Calculated properties

crystal, symmetry, case, theory, remark, result
α-Al2O3, R-3c, "Ca on Al's site next to interstitial Cu, in its lowest form at each charge", DD-r²SCAN, not checked against measurements, transition level above valence band (+2/+1) 2.05 eV; pressure coefficient of the transition level's height above the valence band (+2/+1) -9 meV/GPa; pressure coefficient of the transition level's depth below the conduction band (+2/+1) 59 meV/GPa
tetragonal strontium titanium trioxide, -, "silver atom occupying a titanium lattice site (Ag_Ti), charge -3, atom: O with 1 Ti at 1.78 Å, 1 Ag at 2.22 Å and 4 Sr at 2.49 to 3.09 Å, 2.2 Å from the defect", r²SCAN ΔSCF, such values missed their lab check, core-level O 1s binding-energy shift (relative to the same site in the perfect crystal) -0.27 eV; core-level O 1s binding-energy shift (relative to the mean over O's sites in the perfect crystal) -0.28 eV; initial-state part of the O 1s shift (relative to the same site in the perfect crystal) -0.24 eV; final-state (screening) part of the O 1s shift (relative to the same site in the perfect crystal) -0.03 eV
bare Pd(111), -, "C atom (in C2H5; bonded to 3 H and C; one of 2 alike) of reacted AlEt3 (split into C2H5Al (on Pd) and 2 × C2H5 (on Pd)), coverage 0.95 per nm²", PBEsol ΔSCF on r²SCAN+rVV10 geometries, not checked against measurements; other products may be lower, "core-level C 1s binding-energy shift (relative to C bonded to 3 H and C in gaseous AlEt3, after adding the adsorbate-free surface's work function) -1.10 eV"
"thermal ALD of Mo on Mo(111) from MoCp(CO)2(NO), then HCOOH", -, "doses: 10 Pa for 2 s then 100 Pa for 10 s, with 5 s purges", a mean-field microkinetic model on optB88-vdW//rev-vdW-DF2 (worse than guessing on published processes), "this model missed its lab check; the precursor already loosens a ligand as it lands; the model has no sink for the precursor's carbon, so any that stays limits growth; saturation is unsure, as dense layers rebuild the surface; no growth of Mo, with solid C favoured; that may be false, as this functional puts deposition too far uphill", net Mo growth per cycle (100 °C) 0.00 atoms/nm²
antipolar orthorhombic (Pbca) Hf0.5Zr0.5O2 with Sc on 12.5% of the cation sites and compensating vacancies on 3.12% of the O sites, -, "clamped to the polar phase's (001) plane at 0% biaxial strain, in its own lowest orientation, one quasi-random Hf14Zr14Sc4O62 cell", DFT-PBEsol, not checked against measurements, energy relative to the polar Pca21 film -3.9 meV per formula unit
polar Pca2₁ Hf0.5Zr0.5O2 containing Ag on 6.25% of cation sites together with compensating O-site vacancies on 4.69% of O sites, -, "stress-free, one quasi-random Hf15Zr15Ag2O61 cell, single domain, axis 1 the long one and 3 along the polarization as counted from fluorite", DFT-PBEsol, not checked against measurements, elastic constant C11 288 GPa; elastic constant C22 349 GPa; elastic constant C33 363 GPa; elastic constant C23 126 GPa; elastic constant C13 110 GPa; elastic constant C12 130 GPa
amorphous Ga2O3 (a-Ga2O3), -, "Ga atom (bonded to 4 O; 3.27 Å from the defect) at an O vacancy holding one H (charge +1; as H on metal; the missing O was bonded to 3 Ga; nearest metals Ga at 1.6 Å, Ga at 2.8 Å, Ga at 3.0 Å, Ga at 3.1 Å and Ga at 3.3 Å)", LAK on r²SCAN geometries, such values missed their lab check; a learned potential made the glass, quadrupole coupling C_Q of ⁷¹Ga 13.1 MHz
MoO2Br2 on the Si-terminated tetragonal MoSi2(112) surface at an initial I coverage of 5.6 atoms/nm², -, 1.24 nm² cell, RPBE//rev-vdW-DF2, "the search may have missed a lower arrangement of the layer; a rough estimate, and no saddle", "energy to press the molecule through the layer, relative to the gas 2.29 eV"
In2O3 (Ia-3) with I on 1.04% of the O sites (4.8×10²⁰ cm⁻³), -, "periodic array of neutral dopants, at the undoped r2SCAN lattice, no spin-orbit coupling", DFT-r2SCAN, not checked against measurements, calculated mean energy of the lowest impurity band in the gap (above the valence band edge) 0.07 eV; calculated bottom of the lowest impurity band in the gap (above the valence band edge) 0.05 eV; calculated top of the lowest impurity band in the gap (above the valence band edge) 0.090 eV; filling of the lowest impurity band in the gap 100 %; share on I of the lowest impurity band in the gap 16 %; share on I's neighbors of the lowest impurity band in the gap 3 %
trinickel silicide, "Pm-3m, cubic", ruthenium atom occupying a nickel lattice site (Ru_Ni), DFT-r2SCAN, -, Bader charge of Ru -0.51 e; magnetic moment of Ru 0.1 μB; relaxation volume 5.0 Å³; shortest Ru-Si distance 2.47 Å; shortest Ru-Ni distance 2.51 Å
"SiH2I2* → SiHI2* + H* elementary reaction on Si-terminated IrSi ((011) facet, axes b < a < c) with an Ir precoverage of 19.1 per nm²", -, 1.57 nm² cell, rev-vdW-DF2, not checked against measurements; it may split as it lands; the surface itself rearranges; an adsorbed state may be short-lived, reaction energy (each species adsorbed separately) -1.90 eV
an extra Rh atom in amorphous Sc2O3, -, "charge 0, mean over cells' lowest sites", DD-PBE0 on r²SCAN geometries, not checked against measurements; a learned potential made the glass; the glass settled further in some cells, solution energy (against a free Rh atom) -2.08 eV
V_O near the HfSiO4/Si(001) interface, -, "5.6 Å into the amorphous HfSiO4 from interface 1, the upper (001) face of Si against HfSiO4, at a site bonded to 1 Hf + 1 Si", DFT-r2SCAN, one site in one model; one charge is only metastable; not converged with the cell's size; a lower structure may be missing; the same calculation in HSE06 missed its lab check, transition level above valence band of Si (+2/+1) -0.39 eV; transition level above valence band of Si (+2/0) -0.43 eV
4H-carborundum, "P6_3mc, hexagonal", "scandium atom occupying a silicon lattice site complexed with a vanadium atom occupying a silicon lattice site, 4H polytype, charge 0, on the Si site with 4 C at 1.88 to 1.89 Å and the Si site with 4 C at 1.89 to 1.90 Å, atom: C with 1 V at 1.83 Å, 2 Si at 1.87 Å and 1 Sc at 2.15 Å, 1.8 Å from the defect", PBEsol ΔSCF on r²SCAN geometries, such values missed their lab check, core-level C 1s binding-energy shift (relative to the same site in the perfect crystal) -0.40 eV; core-level C 1s binding-energy shift (relative to the mean over C's sites in the perfect crystal) -0.43 eV
BN, F-43m, "recoiling B atom, bonded to 4 N, 184-atom cell at 0 K, kicked along [0.27 -0.77 1], 48° from pointing at a bonded neighbour, on a line that passes 0.6 Å from the B atom 2.5 Å ahead, one trajectory after a recoil of 117 eV", PBEsol on r²SCAN geometries, not checked against measurements, energy stored in the relaxed damage 15.44 eV
transition state for the gas-phase protolysis reaction Al(C2H5)2I + HI → Al(C2H5)I2 + C2H6, -, singlet path, ωB97X-D3(BJ), -, Al-C distance (breaking bond) 2.02 Å; Al-C Mayer bond order (breaking bond) 0.87; H-I distance (breaking bond) 1.74 Å; H-I Mayer bond order (breaking bond) 0.68; Al-I distance (forming bond) 2.82 Å; Al-I Mayer bond order (forming bond) 0.45
Sn interstitial in a-WN, -, "relaxed from the largest voids, mean over sites", DFT-r2SCAN, "not checked against measurements; a learned potential made the glass; an estimate, as the glass settled further at some sites; the glass settled further at some sites", solution energy (against bulk Sn) 2.13 eV
HBr on an initially clean (110) surface of GaSb, -, "coverage 0.63 per nm², intact", RPBE-D3//r²SCAN+rVV10, "the same calculation in r2SCAN+rVV10 missed its lab check; at best metastable, as a reacted form is lower in r2SCAN+rVV10", adsorption energy (negative if bound) -0.28 eV
Tl interstitial in a-Al2O3, -, "charge +1, mean over cells", DFT-r2SCAN, "not checked against measurements; a learned potential made the glass; a lower path may be missing; the glass settles at the lowest site, which raises the barrier", barrier to migrate 10 Å from its lowest site 4.80 eV
"aqueous cleavage of the In-O bond of In(OH)2(H2O)-OSn(OH)3 (a cluster model of an oxide of In, Ga, Zn or Sn, such as IGZO or ITO) by H2O2 (keeping its O-O bond)", -, "3 further explicit waters, etchant at 1 mol/L, a path on which the metal first binds the new group", PBE0-D3(BJ)/SMD//B3LYP-D4, "this method missed its lab check; includes the metal's uptake of water; the metal may hold too few waters; forms with a further bridge, which can be much lower, were left out", "Gibbs energy of the reactant complex relative to the separated reactants (25 °C) -80.7 kJ/mol; Gibbs energy of the intermediate relative to the separated reactants (with the bond whole and a new group other than water on the metal, 25 °C) -71.5 kJ/mol; Gibbs energy of the second transition state relative to the separated reactants (In-O breaks, 25 °C) -28.0 kJ/mol; Gibbs energy of the product complex relative to the separated reactants (25 °C) -46.6 kJ/mol"
reaction Ni(CH2CHCH2)(Cp)* → Ni(cyclo[CCHCHCHCH])(CH2CHCH2)* + H* on Ni/Si-terminated NiSi(111) precovered with 5.2 Cl per nm², -, 1.16 nm² cell, r²SCAN+rVV10//rev-vdW-DF2, "the same calculation in rev-vdW-DF2 missed its lab check on clean surfaces' barriers; the layer rearranges into a higher form than its reference, and a lower one may exist; the search may have missed a lower arrangement of the layer", activation barrier from the adsorbed reactant 1.12 eV; energy of the transition state relative to the gas-phase reactant 0.39 eV
InGaZnO4 in a low-density amorphous state at 5.53 g/cm³, -, "In atom (neighbours O at 2.07, 2.10, 2.27, 2.39 and 2.44 Å; nearest metal Zn at 3.14 Å; 2.1 Å from the defect) with the most spin in its sphere at an O vacancy with one H 2.1 Å away (charge 0; as H on metal; the missing O was bonded to 2 In and 1 Zn; the metals nearest to the vacant site are In at 2.1 Å, In at 2.1 Å, Zn at 2.4 Å, Zn at 3.6 Å and Zn at 3.6 Å)", LAK on r²SCAN geometries, a learned potential made the glass; the structure isn't a minimum in HSE06; it may ionize in a larger cell; this form is never the stable one in HSE06, net s spin on the atom (in its PAW sphere) 0.112 electrons; net p spin on the atom (in its PAW sphere) 0.064 electrons; net d spin on the atom (in its PAW sphere) 0.001 electrons
TaN, P-62m, "Re migration by the vacancy mechanism, on Ta's site, paired with a vacancy of Ta, rich limits set by the pure elements or spontaneous vacancies, ignoring other compounds", RPBE on r²SCAN geometries, the same calculation in r2SCAN missed its lab check; may not be converged with the cell's size; diffusion in real samples may be far faster, activation energy of diffusion with equilibrium vacancies (Ta-rich) 5.33 eV; activation energy of diffusion with equilibrium vacancies (N-rich) 3.36 eV
rhodium aluminide, "Pm-3m, cubic", "in shear on (110) along [1-11], other stresses relaxed", DFT-PBEsol, not checked against measurements, engineering shear strain at the peak stress 28 %
β-Ga2O3 (C2/m) with Ta on 4.17% of the Ga sites (1.6×10²¹ cm⁻³), -, "periodic array of neutral dopants, site beside 6 O, at the undoped r2SCAN lattice, site symmetry m, no spin-orbit coupling", DFT-r2SCAN, the same calculation in HSE06 missed its lab check, calculated change in the band gap (undoped host with as many electrons in jellium) -0.020 eV; rise of the absorption edge (undoped host with as many electrons in jellium) 1.356 eV; optical effective mass (undoped host with as many electrons in jellium) 0.483 m_e; unscreened plasma energy (undoped host with as many electrons in jellium) 2.13 eV
anatase-phase TiO2 in which 1 Al and 1 V replace Ti atoms in a cell of 16 formula units, -, "lowest arrangement found, stress-free, space group Pm, the ideal anatase cell's axes a ≤ b", r²SCAN+rVV10, "not checked against measurements; the cell is polar, so this may be a frozen ferroelectric's response; includes local shifts around the defects", ionic polarization from formal charges 3.2 μC/cm²
reactant complex of the gas-phase abstraction MoH2(EtCp)2 + CH3 → MoH2(cyclo[C(CHCH3)CHCHCHCH])(EtCp) + CH4, -, doublet, PBE0-D3(BJ)//ωB97X-D3(BJ), not checked against measurements, enthalpy at 298 K relative to the separated reactants -5.3 kJ/mol
"1T-HfS2 (monolayer, free-standing), defect: Ni adatom", -, -, DFT-HSE06, a charge is only barely stable; such values missed their lab check, transition level above valence band (+2/+1) 0.13 eV; transition level below conduction band (+2/+1) 2.05 eV; transition level relative to the vacuum level (+2/+1) -6.92 eV
gaseous SnCl4(SMe2), -, name: tetrachloro(dimethyl sulfide)tin, binary-encounter-Bethe (BEB) theory on G0W0 levels//ωB97X-D3(BJ), not checked against measurements, "electron-impact ionization rate coefficient (Maxwellian electrons, kT = 2 eV) 5.5e-16 m³/s; electron-impact ionization rate coefficient (Maxwellian electrons, kT = 3 eV) 5.2e-15 m³/s; electron-impact ionization rate coefficient (Maxwellian electrons, kT = 5 eV) 3.7e-14 m³/s; electron-impact ionization rate coefficient (Maxwellian electrons, kT = 10 eV) 1.9e-13 m³/s"
shorted metal-ferroelectric-metal structure of Pca2_1 Hf0.5Zr0.5O2(001) with Ti-terminated TiN(111) as top and bottom electrodes, -, "8 cation planes thick, ordered alloy, rock-salt TiN strained to fit the film, single domain, polarization counted from cubic fluorite, with Si in place of all the outermost cations at its top interface", LDA on r²SCAN+rVV10 geometries, not checked against measurements; an interface reacted, difference between the polarities in the two interfaces' mean electron barrier (polarized up minus down) -0.29 eV; energy difference between the polarities (polarized up minus down) -0.03 J/m²
W at the fcc Cu Σ19(331)[1-10] symmetric tilt grain boundary, -, "most stable site, one solute atom per 1.11 nm²", DFT-r2SCAN, -, shortest W-Cu distance from the solute 2.56 Å; Bader charge of the W solute 0.58 e; Voronoi volume of the W solute 12.6 Å³
Si–H oxidation in SiH(GeH3)(OH)–H (SiGe model cluster) by HO2⁻(aq), -, "3 further explicit waters, etchant at 1 mol/L, multistep oxidation", ωB97M-V/SMD//B3LYP-D4, this method missed its lab check, "Gibbs energy of the reactant complex relative to the separated reactants (25 °C) -11.1 kJ/mol; Gibbs energy of the first transition state relative to the separated reactants (Si-O forms, 25 °C) 21.4 kJ/mol; Gibbs energy of the intermediate relative to the separated reactants (adduct, 25 °C) -8.8 kJ/mol; Gibbs energy of the product complex relative to the separated reactants (25 °C) -446.5 kJ/mol"